Relaxed structures from a DFT study of V on Rh's site at the 1/2⟨110⟩ edge dislocation in Rh (Fm-3m)

They can include metastable forms and reference structures, such as a clean host or a free molecule. Learned potentials proposed many of the starting structures, and made any amorphous part.

The defect in the dipole's cell (Rh743V), relaxed in PBEsol with the first 504 atoms held:
744
Lattice="41.6992 0 0 0.0692 26.1953 2.3156 0 0 9.2623" pbc="T T T"
Rh 16.78 1.034 0.742
Rh 36.153 1.019 0.745
Rh 14 1.176 0.719
Rh 38.925 1.153 0.724
Rh 0.006 1.285 0.7
Rh 11.214 1.309 0.691
Rh 2.791 1.379 0.671
Rh 5.601 1.407 0.656
Rh 8.422 1.389 0.664
Rh 22.491 7.32 0.716
Rh 25.157 7.276 0.715
Rh 27.825 7.275 0.715
Rh 30.493 7.317 0.715
Rh 19.832 7.403 0.717
Rh 33.156 7.396 0.716
Rh 17.188 7.516 0.725
Rh 35.806 7.503 0.72
Rh 38.43 7.634 0.739
Rh 19.55 0.901 0.766
Rh 33.389 0.894 0.767
Rh 14.578 7.658 0.751
Rh 12.017 7.824 0.811
Rh 41.007 7.792 0.788
Rh 1.848 7.905 0.868
Rh 4.384 7.889 0.949
Rh 9.481 7.899 0.9
Rh 6.939 7.875 0.963
Rh 7.033 3.547 1.344
Rh 12.718 3.399 1.441
Rh 1.308 3.503 1.411
Rh 9.903 3.521 1.391
Rh 4.162 3.551 1.354
Rh 23.738 2.932 1.529
Rh 26.478 2.904 1.532
Rh 29.216 2.93 1.529
Rh 20.998 3.008 1.517
Rh 31.953 3.004 1.519
Rh 18.252 3.119 1.499
Rh 34.696 3.109 1.502
Rh 37.447 3.234 1.481
Rh 15.493 3.253 1.474
Rh 40.213 3.371 1.452
Rh 18.597 9.649 1.496
Rh 34.407 9.638 1.492
Rh 15.987 9.783 1.515
Rh 37.022 9.764 1.509
Rh 13.395 9.936 1.548
Rh 39.62 9.91 1.537
Rh 0.509 10.043 1.577
Rh 3.093 10.103 1.615
Rh 5.663 10.103 1.632
Rh 8.229 10.099 1.623
Rh 10.809 10.058 1.59
Rh 13.569 16.535 1.557
Rh 39.457 16.518 1.558
Rh 0.388 16.619 1.567
Rh 10.941 16.633 1.568
Rh 3.026 16.684 1.574
Rh 5.665 16.708 1.577
Rh 8.304 16.691 1.575
Rh 5.607 5.671 1.94
Rh 2.731 5.662 2.002
Rh 8.459 5.662 1.965
Rh 11.401 5.601 2.108
Rh 16.992 5.339 2.244
Rh 35.967 5.327 2.25
Rh 14.24 5.472 2.208
Rh 38.702 5.452 2.223
Rh 41.498 5.583 2.156
Rh 7.062 25.436 2.25
Rh 22.426 5.138 2.272
Rh 25.132 5.09 2.277
Rh 27.836 5.09 2.277
Rh 30.541 5.136 2.273
Rh 19.714 5.225 2.262
Rh 33.25 5.219 2.264
Rh 17.351 11.916 2.278
Rh 35.662 11.901 2.276
Rh 38.263 12.043 2.299
Rh 14.754 12.065 2.305
Rh 12.157 12.201 2.336
Rh 40.862 12.181 2.328
Rh 14.976 18.669 2.328
Rh 38.056 18.652 2.33
Rh 1.667 18.846 2.336
Rh 12.33 18.779 2.334
Rh 40.704 18.763 2.335
Rh 4.334 18.893 2.336
Rh 7.002 18.897 2.336
Rh 9.669 18.858 2.336
Rh 34.92 25 2.33
Rh 37.693 25.135 2.309
Rh 15.367 25.154 2.306
Rh 12.598 25.284 2.283
Rh 40.458 25.262 2.287
Rh 1.52 25.368 2.266
Rh 4.286 25.429 2.251
Rh 9.834 25.385 2.261
Rh 1.765 12.274 2.36
Rh 4.365 12.309 2.383
Rh 6.959 12.308 2.386
Rh 9.555 12.281 2.368
Rh 15.391 1.105 3.046
Rh 37.538 1.086 3.05
Rh 12.607 1.247 3.021
Rh 40.314 1.221 3.028
Rh 1.398 1.339 3
Rh 4.191 1.401 2.976
Rh 7.014 1.404 2.972
Rh 9.82 1.358 2.991
Rh 23.824 7.293 3.031
Rh 26.491 7.27 3.03
Rh 29.16 7.291 3.031
Rh 21.16 7.357 3.032
Rh 31.826 7.352 3.031
Rh 34.484 7.447 3.033
Rh 18.507 7.456 3.035
Rh 15.878 7.583 3.05
Rh 37.122 7.566 3.042
Rh 18.166 0.966 3.069
Rh 34.77 0.955 3.071
Rh 13.291 7.742 3.093
Rh 39.725 7.71 3.074
Rh 0.58 7.864 3.14
Rh 16.117 14.2 3.079
Rh 36.904 14.182 3.078
Rh 13.514 14.338 3.102
Rh 39.507 14.319 3.099
Rh 0.423 14.427 3.116
Rh 10.9 14.44 3.12
Rh 3.044 14.491 3.131
Rh 5.663 14.512 3.139
Rh 8.281 14.496 3.134
Rh 13.798 20.905 3.111
Rh 39.245 20.887 3.111
Rh 0.26 20.987 3.099
Rh 11.084 21.003 3.098
Rh 2.967 21.057 3.092
Rh 5.671 21.086 3.089
Rh 8.376 21.067 3.091
Rh 3.115 7.908 3.229
Rh 10.748 7.88 3.169
Rh 5.66 7.875 3.282
Rh 8.213 7.888 3.255
Rh 2.727 3.541 3.696
Rh 5.598 3.55 3.658
Rh 8.47 3.543 3.677
Rh 11.318 3.47 3.736
Rh 25.108 2.911 3.847
Rh 27.847 2.91 3.847
Rh 22.369 2.965 3.84
Rh 30.584 2.962 3.841
Rh 19.627 3.06 3.824
Rh 33.324 3.054 3.827
Rh 16.875 3.184 3.803
Rh 36.07 3.17 3.808
Rh 14.108 3.325 3.774
Rh 38.828 3.302 3.783
Rh 41.604 3.441 3.75
Rh 19.909 9.594 3.805
Rh 33.093 9.586 3.803
Rh 17.29 9.713 3.82
Rh 35.717 9.698 3.815
Rh 38.323 9.835 3.837
Rh 14.689 9.859 3.846
Rh 1.567 23.199 3.843
Rh 9.782 23.215 3.841
Rh 4.304 23.256 3.836
Rh 7.043 23.263 3.835
Rh 12.102 10.006 3.884
Rh 40.914 9.983 3.872
Rh 1.802 10.084 3.913
Rh 4.38 10.106 3.942
Rh 6.945 10.101 3.946
Rh 9.517 10.087 3.924
Rh 14.877 16.474 3.865
Rh 38.149 16.457 3.866
Rh 12.256 16.589 3.879
Rh 40.77 16.573 3.879
Rh 1.706 16.656 3.886
Rh 4.346 16.701 3.892
Rh 6.985 16.704 3.892
Rh 9.623 16.667 3.887
Rh 15.274 23.003 3.876
Rh 37.778 22.985 3.877
Rh 12.524 23.124 3.856
Rh 40.526 23.104 3.858
Rh 9.921 5.642 4.338
Rh 4.181 5.672 4.271
Rh 7.027 5.668 4.258
Rh 1.252 5.631 4.398
Rh 15.623 5.404 4.545
Rh 12.839 5.542 4.488
Rh 40.089 5.519 4.515
Rh 23.779 5.109 4.591
Rh 26.484 5.084 4.593
Rh 29.188 5.107 4.591
Rh 21.071 5.178 4.583
Rh 31.895 5.173 4.585
Rh 18.355 5.279 4.57
Rh 34.607 5.27 4.573
Rh 37.33 5.388 4.554
Rh 16.052 11.989 4.606
Rh 36.964 11.971 4.602
Rh 13.456 12.138 4.636
Rh 39.562 12.115 4.629
Rh 13.655 18.728 4.648
Rh 39.378 18.711 4.65
Rh 16.755 25.083 4.633
Rh 36.308 25.068 4.635
Rh 13.981 25.221 4.61
Rh 39.076 25.2 4.614
Rh 0.14 25.319 4.592
Rh 11.216 25.34 4.587
Rh 2.901 25.405 4.573
Rh 5.673 25.44 4.565
Rh 8.449 25.417 4.569
Rh 0.464 12.235 4.659
Rh 10.856 12.248 4.668
Rh 3.066 12.298 4.689
Rh 5.662 12.311 4.703
Rh 8.256 12.3 4.695
Rh 0.334 18.808 4.651
Rh 11.001 18.823 4.651
Rh 3 18.874 4.652
Rh 5.669 18.9 4.652
Rh 8.336 18.883 4.652
Rh 0.006 1.285 5.331
Rh 11.214 1.309 5.322
Rh 2.791 1.379 5.302
Rh 5.601 1.407 5.287
Rh 8.422 1.389 5.295
Rh 22.491 7.32 5.347
Rh 25.157 7.276 5.346
Rh 27.825 7.275 5.346
Rh 30.493 7.317 5.347
Rh 19.832 7.403 5.348
Rh 33.156 7.396 5.347
Rh 19.55 0.901 5.397
Rh 33.389 0.894 5.398
Rh 16.78 1.034 5.373
Rh 36.153 1.019 5.376
Rh 14 1.176 5.35
Rh 38.925 1.153 5.355
Rh 17.188 7.516 5.356
Rh 35.806 7.503 5.351
Rh 38.43 7.634 5.37
Rh 14.578 7.658 5.382
Rh 12.017 7.824 5.443
Rh 41.007 7.792 5.419
Rh 14.817 14.272 5.407
Rh 38.204 14.253 5.405
Rh 12.208 14.394 5.427
Rh 40.813 14.378 5.423
Rh 1.733 14.465 5.44
Rh 9.59 14.474 5.443
Rh 15.16 20.847 5.436
Rh 37.885 20.829 5.435
Rh 40.603 20.94 5.42
Rh 1.614 21.026 5.41
Rh 9.729 21.04 5.409
Rh 12.44 20.958 5.419
Rh 4.32 21.077 5.406
Rh 7.023 21.083 5.405
Rh 1.848 7.905 5.5
Rh 9.481 7.899 5.531
Rh 4.354 14.506 5.452
Rh 6.972 14.509 5.454
Rh 4.384 7.889 5.58
Rh 6.939 7.875 5.594
Rh 1.308 3.503 6.042
Rh 7.033 3.547 5.975
Rh 9.903 3.521 6.022
Rh 4.162 3.551 5.985
Rh 20.998 3.008 6.148
Rh 18.252 3.119 6.13
Rh 34.696 3.109 6.133
Rh 37.447 3.234 6.112
Rh 15.493 3.252 6.105
Rh 12.718 3.399 6.072
Rh 40.213 3.371 6.083
Rh 18.597 9.649 6.127
Rh 34.407 9.638 6.123
Rh 15.987 9.783 6.147
Rh 37.022 9.764 6.14
Rh 5.673 23.266 6.15
Rh 23.738 2.932 6.16
Rh 26.478 2.904 6.163
Rh 29.216 2.93 6.161
Rh 31.953 3.004 6.15
Rh 13.395 9.936 6.179
Rh 39.62 9.91 6.169
Rh 0.509 10.043 6.208
Rh 3.093 10.103 6.246
Rh 10.809 10.058 6.221
Rh 13.569 16.535 6.188
Rh 39.457 16.518 6.189
Rh 0.388 16.619 6.198
Rh 10.941 16.633 6.199
Rh 3.026 16.684 6.205
Rh 5.665 16.708 6.208
Rh 8.304 16.691 6.206
Rh 16.654 22.935 6.205
Rh 36.4 22.92 6.205
Rh 39.153 23.047 6.183
Rh 13.897 23.066 6.181
Rh 0.198 23.155 6.166
Rh 2.935 23.233 6.154
Rh 8.413 23.245 6.153
Rh 11.152 23.174 6.163
Rh 5.663 10.103 6.263
Rh 8.229 10.099 6.254
Rh 2.731 5.662 6.633
Rh 5.607 5.671 6.571
Rh 8.459 5.662 6.597
Rh 11.401 5.601 6.739
Rh 14.24 5.472 6.839
Rh 41.498 5.583 6.787
Rh 22.426 5.138 6.903
Rh 25.132 5.09 6.908
Rh 27.836 5.09 6.908
Rh 30.541 5.136 6.904
Rh 19.714 5.225 6.893
Rh 33.25 5.219 6.895
Rh 16.992 5.339 6.875
Rh 35.967 5.327 6.881
Rh 38.702 5.452 6.854
Rh 17.351 11.916 6.909
Rh 35.662 11.901 6.907
Rh 38.263 12.043 6.93
Rh 14.754 12.065 6.936
Rh 37.693 25.135 6.94
Rh 15.367 25.154 6.937
Rh 12.598 25.284 6.914
Rh 40.458 25.262 6.919
Rh 1.52 25.368 6.897
Rh 4.286 25.429 6.883
Rh 7.062 25.436 6.881
Rh 9.834 25.385 6.892
Rh 12.157 12.201 6.967
Rh 40.862 12.181 6.959
Rh 1.765 12.274 6.991
Rh 4.365 12.309 7.014
Rh 6.959 12.308 7.017
Rh 9.555 12.281 6.999
Rh 14.976 18.669 6.959
Rh 38.056 18.652 6.961
Rh 1.667 18.846 6.967
Rh 12.33 18.779 6.965
Rh 40.704 18.763 6.967
Rh 4.334 18.893 6.967
Rh 7.002 18.897 6.967
Rh 9.669 18.858 6.967
Rh 34.92 25 6.961
Rh 1.398 1.339 7.631
Rh 4.191 1.401 7.607
Rh 7.014 1.404 7.603
Rh 9.82 1.358 7.622
Rh 18.166 0.966 7.7
Rh 34.77 0.955 7.702
Rh 15.391 1.105 7.677
Rh 37.538 1.086 7.681
Rh 12.607 1.247 7.652
Rh 40.314 1.221 7.659
Rh 23.824 7.293 7.662
Rh 26.491 7.27 7.661
Rh 29.16 7.291 7.662
Rh 21.16 7.357 7.663
Rh 31.826 7.352 7.662
Rh 34.484 7.447 7.663
Rh 18.507 7.456 7.666
Rh 15.878 7.583 7.681
Rh 37.122 7.566 7.673
Rh 13.291 7.742 7.723
Rh 39.725 7.71 7.705
Rh 16.117 14.2 7.711
Rh 36.904 14.182 7.709
Rh 13.514 14.338 7.733
Rh 39.507 14.319 7.73
Rh 0.423 14.427 7.747
Rh 13.798 20.905 7.742
Rh 39.245 20.887 7.742
Rh 0.26 20.987 7.73
Rh 11.084 21.003 7.729
Rh 2.967 21.057 7.723
Rh 5.671 21.086 7.721
Rh 8.376 21.067 7.722
Rh 0.58 7.864 7.771
Rh 10.748 7.88 7.8
Rh 10.9 14.44 7.751
Rh 3.044 14.491 7.762
Rh 5.663 14.512 7.77
Rh 8.281 14.496 7.765
Rh 3.115 7.909 7.86
Rh 5.66 7.875 7.913
Rh 8.213 7.888 7.885
Rh 2.727 3.541 8.327
Rh 5.598 3.55 8.288
Rh 8.47 3.543 8.308
Rh 16.874 3.183 8.434
Rh 36.07 3.17 8.439
Rh 14.108 3.325 8.405
Rh 38.828 3.302 8.414
Rh 41.604 3.441 8.381
Rh 11.318 3.469 8.366
Rh 19.909 9.594 8.436
Rh 33.093 9.586 8.434
Rh 35.717 9.698 8.446
Rh 25.108 2.911 8.478
Rh 27.847 2.91 8.478
Rh 22.369 2.965 8.471
Rh 30.584 2.962 8.472
Rh 19.627 3.06 8.455
Rh 33.324 3.054 8.457
Rh 17.29 9.713 8.451
Rh 38.323 9.835 8.468
Rh 14.689 9.859 8.477
Rh 12.102 10.006 8.515
Rh 40.914 9.983 8.503
Rh 1.802 10.084 8.544
Rh 14.877 16.474 8.496
Rh 38.149 16.457 8.497
Rh 12.256 16.589 8.51
Rh 40.77 16.573 8.51
Rh 1.706 16.656 8.517
Rh 4.346 16.701 8.523
Rh 6.985 16.704 8.523
Rh 9.623 16.667 8.518
Rh 15.274 23.003 8.507
Rh 37.778 22.985 8.508
Rh 12.524 23.124 8.487
Rh 40.526 23.104 8.489
Rh 1.567 23.199 8.474
Rh 9.782 23.215 8.472
Rh 4.304 23.256 8.467
Rh 7.043 23.263 8.466
Rh 4.38 10.106 8.573
Rh 6.945 10.101 8.577
Rh 9.517 10.087 8.555
Rh 4.181 5.672 8.902
Rh 7.027 5.668 8.889
Rh 1.251 5.631 9.029
Rh 9.921 5.642 8.969
Rh 12.839 5.542 9.119
Rh 40.089 5.519 9.145
Rh 23.779 5.109 9.221
Rh 26.484 5.084 9.224
Rh 29.188 5.107 9.222
Rh 21.071 5.178 9.214
Rh 31.895 5.173 9.216
Rh 18.355 5.279 9.201
Rh 34.607 5.27 9.204
Rh 15.623 5.404 9.176
Rh 37.33 5.388 9.185
Rh 16.052 11.989 9.237
Rh 36.964 11.971 9.233
Rh 13.981 25.221 9.241
Rh 39.076 25.2 9.245
Rh 0.14 25.319 9.223
Rh 11.216 25.34 9.218
Rh 2.901 25.405 9.204
Rh 5.673 25.44 9.196
Rh 8.449 25.417 9.2
Rh 13.456 12.138 9.266
Rh 39.562 12.115 9.259
Rh 0.464 12.235 9.29
Rh 10.856 12.248 9.299
Rh 3.066 12.298 9.32
Rh 5.662 12.311 9.334
Rh 8.256 12.3 9.326
Rh 13.655 18.728 9.279
Rh 39.378 18.711 9.28
Rh 0.334 18.808 9.282
Rh 11.001 18.823 9.282
Rh 3 18.874 9.282
Rh 5.669 18.9 9.283
Rh 8.336 18.883 9.282
Rh 16.755 25.083 9.264
Rh 36.308 25.068 9.266
Rh 14.817 14.272 10.038
Rh 38.204 14.253 10.035
Rh 1.614 21.026 10.041
Rh 9.729 21.04 10.04
Rh 12.44 20.958 10.05
Rh 4.32 21.078 10.036
Rh 7.023 21.083 10.036
Rh 12.208 14.394 10.057
Rh 40.813 14.378 10.054
Rh 1.733 14.465 10.071
Rh 4.354 14.506 10.083
Rh 6.972 14.509 10.085
Rh 9.59 14.474 10.074
Rh 15.16 20.847 10.066
Rh 37.885 20.829 10.066
Rh 40.603 20.94 10.051
Rh 16.654 22.935 10.836
Rh 36.4 22.92 10.836
Rh 39.153 23.047 10.813
Rh 13.897 23.066 10.812
Rh 0.198 23.155 10.796
Rh 2.935 23.233 10.785
Rh 8.413 23.245 10.784
Rh 11.152 23.174 10.794
Rh 5.673 23.266 10.781
Rh 25.085 0.736 0.802
Rh 27.86 0.735 0.802
Rh 22.317 0.793 0.788
Rh 30.626 0.79 0.788
Rh 23.947 16.075 1.427
Rh 29.073 16.067 1.429
Rh 21.224 9.548 1.484
Rh 23.86 9.484 1.476
Rh 26.498 9.464 1.472
Rh 29.138 9.481 1.476
Rh 31.776 9.541 1.483
Rh 21.365 16.128 1.463
Rh 31.658 16.119 1.465
Rh 34.247 16.242 1.509
Rh 18.777 16.253 1.507
Rh 16.182 16.406 1.538
Rh 36.844 16.389 1.54
Rh 25.242 18.3 2.069
Rh 27.785 18.291 2.075
Rh 22.576 11.705 2.24
Rh 25.194 11.665 2.227
Rh 27.812 11.663 2.228
Rh 30.432 11.699 2.24
Rh 22.701 18.271 2.165
Rh 30.324 18.259 2.174
Rh 19.959 11.79 2.257
Rh 33.052 11.78 2.257
Rh 20.16 18.367 2.25
Rh 32.866 18.36 2.257
Rh 17.592 18.532 2.306
Rh 35.438 18.519 2.31
Rh 18.146 25.012 2.33
Rh 23.72 24.785 2.386
Rh 26.539 24.759 2.396
Rh 29.354 24.782 2.385
Rh 20.931 24.876 2.358
Rh 32.139 24.87 2.356
Rh 21.313 13.934 3.016
Rh 23.915 13.877 2.987
Rh 26.507 13.852 2.985
Rh 29.1 13.871 2.989
Rh 31.704 13.925 3.017
Rh 34.305 14.039 3.049
Rh 18.713 14.05 3.05
Rh 26.473 0.73 3.119
Rh 20.933 0.843 3.093
Rh 23.699 0.759 3.113
Rh 29.245 0.757 3.112
Rh 32.008 0.838 3.093
Rh 16.527 20.784 3.133
Rh 36.52 20.767 3.131
Rh 19.304 20.646 3.186
Rh 33.751 20.635 3.179
Rh 22.202 20.536 3.326
Rh 30.87 20.528 3.31
Rh 25.109 20.496 3.421
Rh 27.953 20.491 3.417
Rh 25.229 16.076 3.733
Rh 27.791 16.072 3.734
Rh 22.541 9.511 3.795
Rh 25.179 9.468 3.789
Rh 27.818 9.466 3.789
Rh 30.458 9.506 3.795
Rh 22.656 16.091 3.76
Rh 30.366 16.082 3.763
Rh 20.07 16.181 3.803
Rh 32.954 16.172 3.805
Rh 17.48 16.331 3.84
Rh 35.545 16.317 3.842
Rh 20.826 22.717 3.943
Rh 32.236 22.712 3.94
Rh 18.038 22.864 3.904
Rh 35.018 22.852 3.903
Rh 23.668 22.628 4
Rh 26.536 22.617 4.022
Rh 29.403 22.622 3.995
Rh 23.953 18.283 4.439
Rh 26.513 18.294 4.4
Rh 29.071 18.271 4.447
Rh 23.885 11.679 4.548
Rh 26.503 11.658 4.542
Rh 29.122 11.675 4.548
Rh 21.425 18.301 4.525
Rh 31.599 18.293 4.533
Rh 21.266 11.741 4.564
Rh 31.743 11.734 4.564
Rh 18.653 11.849 4.583
Rh 34.359 11.837 4.581
Rh 18.88 18.45 4.597
Rh 34.147 18.441 4.602
Rh 16.288 18.604 4.635
Rh 36.743 18.589 4.638
Rh 22.326 24.822 4.689
Rh 25.127 24.768 4.708
Rh 27.949 24.765 4.708
Rh 30.745 24.818 4.687
Rh 19.539 24.941 4.658
Rh 33.53 24.933 4.658
Rh 22.613 13.898 5.315
Rh 25.21 13.864 5.298
Rh 27.804 13.86 5.299
Rh 30.403 13.891 5.317
Rh 20.012 13.985 5.349
Rh 33.005 13.976 5.35
Rh 25.085 0.739 5.433
Rh 27.861 0.737 5.433
Rh 22.315 0.795 5.419
Rh 30.627 0.792 5.419
Rh 17.415 14.125 5.381
Rh 35.604 14.11 5.38
Rh 32.328 20.575 5.547
Rh 17.907 20.716 5.468
Rh 35.144 20.702 5.465
Rh 20.736 20.584 5.56
Rh 23.683 20.512 5.714
Rh 26.531 20.49 5.748
Rh 29.384 20.505 5.705
Rh 26.51 16.064 6.045
Rh 23.86 9.484 6.107
Rh 26.498 9.464 6.103
Rh 29.138 9.481 6.107
Rh 31.775 9.544 6.115
Rh 21.225 9.551 6.116
Rh 21.365 16.126 6.099
Rh 23.944 16.073 6.063
Rh 29.077 16.065 6.065
Rh 31.658 16.117 6.102
Rh 34.247 16.243 6.14
Rh 18.777 16.253 6.138
Rh 16.182 16.406 6.17
Rh 36.844 16.39 6.171
Rh 19.428 22.79 6.237
Rh 33.631 22.782 6.235
Rh 25.11 22.622 6.337
Rh 27.961 22.618 6.335
Rh 22.241 22.66 6.287
Rh 30.826 22.655 6.282
Rh 25.248 18.276 6.746
Rh 22.701 18.277 6.797
Rh 27.777 18.267 6.752
Rh 30.322 18.265 6.805
Rh 22.576 11.707 6.872
Rh 25.195 11.663 6.86
Rh 27.811 11.661 6.86
Rh 30.432 11.701 6.872
Rh 19.958 11.79 6.889
Rh 33.052 11.78 6.888
Rh 20.16 18.366 6.88
Rh 32.865 18.359 6.886
Rh 17.592 18.532 6.935
Rh 35.437 18.519 6.939
Rh 23.723 24.787 7.017
Rh 26.539 24.763 7.028
Rh 29.351 24.784 7.015
Rh 20.932 24.876 6.988
Rh 32.138 24.87 6.987
Rh 18.146 25.012 6.96
Rh 21.312 13.935 7.648
Rh 23.908 13.863 7.617
Rh 26.507 13.87 7.611
Rh 29.107 13.857 7.618
Rh 31.705 13.926 7.649
Rh 20.934 0.842 7.724
Rh 23.7 0.759 7.743
Rh 29.244 0.757 7.743
Rh 32.007 0.837 7.724
Rh 34.306 14.039 7.681
Rh 18.713 14.051 7.681
Rh 26.473 0.73 7.751
Rh 19.303 20.646 7.815
Rh 33.751 20.635 7.809
Rh 16.528 20.784 7.764
Rh 36.519 20.768 7.763
Rh 30.86 20.532 7.943
Rh 22.213 20.54 7.959
Rh 25.113 20.48 8.057
Rh 27.948 20.476 8.053
Rh 22.542 9.511 8.427
Rh 25.179 9.469 8.421
Rh 27.817 9.468 8.421
Rh 30.457 9.507 8.426
Rh 22.661 16.092 8.391
Rh 25.241 16.093 8.37
Rh 27.779 16.087 8.371
Rh 30.361 16.083 8.394
Rh 20.072 16.182 8.433
Rh 32.952 16.173 8.436
Rh 17.482 16.332 8.471
Rh 35.543 16.318 8.473
Rh 18.039 22.864 8.535
Rh 35.018 22.852 8.535
Rh 23.673 22.633 8.639
Rh 29.398 22.626 8.634
Rh 20.827 22.718 8.572
Rh 32.236 22.713 8.57
Rh 26.535 22.616 8.661
V 26.514 18.36 9.017
Rh 24.005 18.275 9.069
Rh 29.02 18.262 9.076
Rh 21.267 11.742 9.196
Rh 23.887 11.679 9.181
Rh 26.503 11.667 9.173
Rh 29.121 11.675 9.182
Rh 31.743 11.734 9.196
Rh 18.654 11.848 9.214
Rh 34.359 11.837 9.213
Rh 21.429 18.307 9.158
Rh 31.595 18.299 9.167
Rh 18.888 18.45 9.228
Rh 34.139 18.441 9.233
Rh 16.294 18.605 9.266
Rh 36.737 18.589 9.269
Rh 22.324 24.825 9.32
Rh 25.128 24.768 9.341
Rh 27.948 24.766 9.34
Rh 30.748 24.821 9.318
Rh 19.538 24.941 9.289
Rh 33.53 24.933 9.288
Rh 22.615 13.899 9.946
Rh 25.213 13.874 9.927
Rh 27.801 13.87 9.928
Rh 30.4 13.892 9.948
Rh 20.013 13.986 9.98
Rh 33.005 13.976 9.981
Rh 17.416 14.125 10.012
Rh 35.604 14.11 10.011
Rh 17.907 20.716 10.1
Rh 35.144 20.702 10.096
Rh 20.726 20.585 10.187
Rh 32.336 20.576 10.175
Rh 23.662 20.508 10.337
Rh 29.404 20.5 10.328
Rh 26.53 20.455 10.377
Rh 26.51 16.105 10.662
Rh 22.234 22.659 10.916
Rh 30.832 22.653 10.911
Rh 19.427 22.791 10.868
Rh 33.632 22.782 10.867
Rh 25.099 22.619 10.961
Rh 27.972 22.614 10.958
